Calculations on the recoil ejection of Al from the surface of clean AlN(10-10) (cell 0.93 nm², 0 K, Al lying 0.21 Å below the highest atom (3 Al-N bonds to the surface) recoiling with 15.51 eV at 25° from the outward normal, azimuth random and open, single trajectory) with r²SCAN molecular dynamics yield a normal kinetic energy of the Al atom at 55.62 fs of 2.30 eV, a normal kinetic energy of the Al atom at 67.84 fs of 1.66 eV and a normal kinetic energy of the Al atom at 83.01 fs of 1.22 eV.